Calculated properties

DFT-PBEsol predicts that TiCoTe4 [P2/m] has a mean bond length between the Co site and its 6 nearest neighbours of 2.573 Å.
DFT-PBEsol predicts that CoFeTiO5 [Cm] has a mean bond length between the Co site and its 6 nearest neighbours of 1.901 Å.
rev-vdW-DF2 gives Co2PAsSe6 [Cm] a mean bond length between the Co site and its 6 nearest neighbours of 2.398 Å.